Within PBEsol, diffusion of the interstitial O along the coincidence interface of tetragonal MoSi2(110) with N-terminated TiN(111) (4:9 supercell match, relative rotation 0.1°, with the strain (0.9% and 0.6%) applied to TiN) (remark: the same calculation in r2SCAN missed its lab check; an idealized interface) is found to have a defect segregation energy, E<sub>seg</sub>, from the MoSi<sub>2</sub> bulk to the boundary (negative for attraction) of -3.37 eV.